DFT results

compound	space group	functional	calculated bandgap energy [eV]	observed
RuP4	C2221	HSE06	1.53	RuP4 (r, CdP4 type, P21/c): band gap = 0.38 eV (powder, 300 to 500 K, thermal gap, twice the resistivity activation energy, resistivity vs temperature)